First-principles data

Compound & Theory & Remark & Result \\
\hline
glassy Ge$_{15}$As$_{21}$Te$_{64}$ & r2SCAN+rVV10 & a learned potential made the glass & c$_{v}$ (harmonic, 100 K) 0.181 J/g·K; c$_{v}$ (harmonic, 150 K) 0.204 J/g·K; c$_{v}$ (harmonic, 200 K) 0.215 J/g·K; c$_{v}$ (harmonic, 250 K) 0.220 J/g·K; c$_{v}$ (harmonic, 300 K) 0.223 J/g·K; c$_{v}$ (harmonic, 400 K) 0.226 J/g·K \\
glassy As$_{39}$Sb$_{24}$Se$_{37}$ & r2SCAN+rVV10 & a learned potential made the glass & density d 5.08 g cm⁻³ \\
glassy (SiO$_{2}$)$_{0.663}$(Al$_{2}$O$_{3}$)$_{0.205}$(MgO)$_{0.133}$ & r2SCAN+rVV10 & a learned potential made the glass & c$_{v}$ (harmonic, 100 K) 0.261 J/g·K; c$_{v}$ (harmonic, 150 K) 0.423 J/g·K; c$_{v}$ (harmonic, 200 K) 0.560 J/g·K; c$_{v}$ (harmonic, 250 K) 0.673 J/g·K; c$_{v}$ (harmonic, 300 K) 0.767 J/g·K; c$_{v}$ (harmonic, 400 K) 0.904 J/g·K \\
glassy Ge$_{40}$Sb$_{13}$Se$_{24}$S$_{23}$ & r²SCAN & a learned potential made the glass & static k value 19.430 \\
amorphous Ge27In15Te58 & r2SCAN+rVV10 & a learned potential made the glass; this method failed its lab check; its conductivities tend to be low & κ$_{AF}$ at 600 K 0.147 W/mK \\
glassy (Al$_{2}$O$_{3}$)$_{0.495}$(B$_{2}$O$_{3}$)$_{0.374}$(SiO$_{2}$)$_{0.131}$ & r²SCAN & a learned potential made the glass & static k value 5.754 \\
glassy (Ta$_{2}$O$_{5}$)$_{0.587}$(HfO$_{2}$)$_{0.347}$(Nb$_{2}$O$_{5}$)$_{0.066}$ & r2SCAN with HSE06's shift & a learned potential made the glass & calculated optical gap E$_{opt}$ from Tauc extrapolation 4.605 eV; index of refraction at 633 nm 2.129 \\
glassy (SiO$_{2}$)$_{0.55}$(ZrO$_{2}$)$_{0.25}$(TiO$_{2}$)$_{0.2}$ & r2SCAN+rVV10 & a learned potential made the glass & c$_{v}$ (harmonic, 100 K) 0.229 J/g·K; c$_{v}$ (harmonic, 150 K) 0.358 J/g·K; c$_{v}$ (harmonic, 200 K) 0.463 J/g·K; c$_{v}$ (harmonic, 250 K) 0.548 J/g·K; c$_{v}$ (harmonic, 300 K) 0.615 J/g·K; c$_{v}$ (harmonic, 400 K) 0.712 J/g·K \\